Q: What does r2SCAN+rVV10 give for the reaction C4H9S* → C4H8 + S* + H* at a full inhibitor layer of butanethiol (bound by BuSH + OH* → C4H9S* + H2O; 3.8 per nm²) on hydroxylated (-111) surface of monoclinic HfO₂ with terminal and bridging OH coverages of 2.3 and 2.3 nm⁻², respectively (simulation cell cross-section 1.31 nm²)?
A: The length of the new H-O bond in the product is 1.00 Å.

Task: estimate the rev-vdW-DF2//r2SCAN+rVV10 result for the reaction [C4H9S]* + Mo(CO)6 → [C4H9S]Mo(CO)5* + CO at a full inhibitor layer of butanethiol (bound by BuSH → C4H9S* + ½ H2; 5.6 per nm²) on bare TiN(100) surface (simulation cell cross-section 1.78 nm²) (remark: not checked against measurements; from a constrained structure, not a true saddle; the reference layer relaxed to a lower form).
Answer: transition-state energy (relative to the separated reactants) 5.18 eV